Computed values

Calculations on CaPbHf2O6 [Pmm2] with GGA-PBE (remark: doubtful: it includes the strain energy of another functional's geometry) yield a formation energy of -2.91 eV/atom.

With MACE-MPA-0 (machine-learned potential), we obtain for TiMoCo2Al4 [Pmm2] a formation energy of -0.25 eV/atom.

Calculations on Sr2PdO3 [Immm] with GGA-PBE yield a formation energy of -2.07 eV/atom.

With GGA-PBE, we obtain for B3Al5N8 [Cm] (remark: doubtful: it includes the strain energy of another functional's geometry) a formation energy of -1.22 eV/atom.

Calculations on PbB2GeO6 [R-3] with GGA-PBEsol yield a formation energy of -2.02 eV/atom.

With GGA-PBEsol, we obtain for GeSc2Se2Te2 [P1] a formation energy of -0.96 eV/atom.

With rVV10, we obtain for TiMo2TaTe8 [Pmm2] a formation energy of -0.26 eV/atom.

Calculations on Ti4CN [P2/c] with LAK (remark: doubtful: it includes the strain energy of another functional's geometry) yield a formation energy of -1.01 eV/atom.

With GGA-PBEsol, we obtain for Ce2Ru3Pt3B4 [P6/mmm] a formation energy of -0.54 eV/atom.

Calculations on CuPt-ordered InGaSb2 [R3m] with GGA-PBE yield a formation energy of -0.12 eV/atom.

Calculations on Cd2SSe [Cm] (ordering with Cm symmetry, 56% of pairs unlike) with r²SCAN yield a formation energy of -0.77 eV/atom.

With GGA-PBE, we obtain for CrFeZnTl [P4mm] (remark: not the ground state) a formation energy of 0.49 eV/atom.

With r²SCAN, we obtain for Sn2Zr3CGe4 [Imm2] a formation energy of 0.20 eV/atom.

Calculations on PbSi3C2Ge2 [P3m1] with SCAN (remark: doubtful: it includes the strain energy of another functional's geometry) yield a formation energy of 0.24 eV/atom.

Calculations on K5NaS3 [P-62m] with r²SCAN yield a formation energy of -1.08 eV/atom.

With GGA-PBEsol, we obtain for Ru4GeSi [P-6m2] a formation energy of -0.05 eV/atom.